- CH₃-functionalized a-SiO₂ with 4.1 Si-CH₃ sites per nm², C atom (in a molecule with no bond to the surface; bonded to 2 H, C and Ga; one of 3 alike) of intact adsorbed GaEt3, adsorbed at an areal density of 0.69/nm²: HSE06 ΔSCF on r2SCAN+rVV10 geometries (remark: its lab check passed, but had no case like this; one small patch, and a learned potential made the glass) C 1s core-level binding energy (CLBE, from the surface's pre-adsorption vacuum level, aligned to one measured peak) 288.14 eV